| crystal | space group | system | method | remark | result |
|---|---|---|---|---|---|
| PtAuAg2 | C2/m | - | EAM (force field) | - | frequency of the lowest Γ-point optical mode (negative values denote imaginary frequencies) 64.92 cm^-1 |
| LuPdAl(10-10) | P-62m, No. 189 | 12.4 Å film | DFT (PBEsol) | doubtful | density of states N(E) averaged over approximately E_F ± 0.2 eV 0.738 states/eV per atom |
| Hf3Te2 | I4/mmm | Sc substituting for Hf (10-fold site), 1 in 15 | r²SCAN+D3(BJ) | - | lattice constant a 3.686 angstrom; length of lattice vector c 18.16 angstrom; average distance from the dopant site to its 10 nearest neighbors 3.108 angstrom; relative variation of the volume per atom 0.117 % |
| HfZrIrW3 | R3m | - | r²SCAN+D3(BJ) | doubtful: the cell and its end members may not have kept one structure | mixing enthalpy with respect to F-43m HfZrW4 and F-43m HfZrIr4 -12.52 meV per atom |
| Li2PbGeSe4 | I-42m | (100) surface, 6.8 Å film | SevenNet-l3i5 (machine-learned potential) | - | E_surf 0.2 J m-2 |
| K2BF6(010) | Cm, No. 8 | 10.4 Å film | hybrid DFT (HSE06) | doubtful: the gap is so narrow that the bands may be crossed or inverted | calculated lowest direct bandgap 0.087 eV |
| cadmium dibromide | R-3m, No. 166 | 2D form, 3 layers | HSE12s | - | ionization potential (IP) 8.2 eV |
| Rb2NiF5 | P4/mmm, No. 123 | Ba_Rb center, 1 in 8 | rMS-RPBEl | - | calculated maximum gap around the Fermi energy 0.685 eV; calculated E_gap (HOMO-LUMO) 0.000 eV |
| BaCuSi | P-6m2, No. 187 | Pd_Cu center, 1 in 12 | DFT (PBEsol) | - | substitutional energy -0.9 eV |
| TiMoMn4 | F-43m, No. 216 | Sc_Ti center, 1 in 4 | OFR2 | - | substitutional energy 0.7 eV |
| NbPt3Al2 | P4/mmm | (101) surface, 10.9 Å film | DFT-LDA | - | density of states N(E) averaged over approximately E_F ± 0.2 eV 0.459 states/eV per atom |
| Sc3InS6 | R3 | Sb substituting for S (site 2 of 2), 1 in 24 | DFT-LDA | - | total spin moment per cell 1 μ_B; largest atomic spin magnetic moment 0.594 μ_B |